Simulation summary

NbVSe4 (P-6m2) was studied in r²SCAN+rVV10, where its reflectance (450 nm) equals 37 %, its reflectance (550 nm) equals 34 %, its reflectance (633 nm) equals 37 % and its reflectance (650 nm) equals 38 %. RhCu5Au6 (Immm) was studied in DFT (r2SCAN), where its mean interband ε2 from 800 to 2500 nm equals 38. KNaSe (Pnma) was studied in r²SCAN+rVV10, where its mean electron mass equals 0.27 electron masses. Within DFT (r2SCAN), Sr2IrIn3 (P63/mmc) is found to have a quadrupole coupling size (In) of 256 MHz and a highest NQR line (In) of 42.7 MHz. Within DFT (r2SCAN), CoRhSn4 (I4/mcm) is found to have a states at the Fermi level per eV per atom of its element (Co 3d) of 0.66, a states at the Fermi level per eV per atom of its element (Rh 4d) of 0.39, a states at the Fermi level per eV per atom of its element (Sn 5s) of 0.076 and a states at the Fermi level per eV per atom of its element (Sn 5p) of 0.18. Within r²SCAN+U, Sr2FeO3Cl (P4/nmm) is found to have a shear modulus of 46.7 GPa, a Young's modulus of 116 GPa, a Poisson ratio of 0.24, a density of 4.70 g/cm³, a hydrostatic bulk modulus of 68.6 GPa and a universal anisotropy index of 0.82. Within DFT (r2SCAN), Y6Au2Se3S (C2/m) is found to have a permittivity at 633 nm (ε1) of -1.4 and a permittivity at 633 nm (ε2) of 9.4. Within DFT (r2SCAN), NiCo2MnTe6 (R3) is found to have a plasma frequency of 2.86 eV, a rms Fermi velocity of 4.30 ×10⁵ m/s, a resistivity times mean free path of 28.6 ×10⁻¹⁶ Ω m², a lowest plasma frequency of 2.58 eV, a highest plasma frequency of 3.34 eV and a resistivity times mean free path along best axis of 24.0 ×10⁻¹⁶ Ω m².